An H atom (neighbours Zn at 1.60 Å (which has 3 O), In at 1.96 Å (4 O); nearest O at 2.30 and 2.53 Å) at an O vacancy holding one H (charge -1; as H on metal; the missing O was bonded to 2 In and 1 Zn; nearest metals In at 1.8 Å, In at 1.8 Å, Zn at 2.0 Å, Ga at 3.0 Å and Ga at 3.4 Å) in amorphous phase of InGaZnO4 (3 K/ps quench) was studied in LAK on r2SCAN geometries (remark: such values missed their lab check, which had only other elements; a learned potential made the glass; metals trap two of the electrons, and in HSE06 such forms are almost never as stable as charge +1), where its quadrupole coupling C_Q of ²H equals 0.067 MHz and its field-gradient asymmetry η equals 0.33.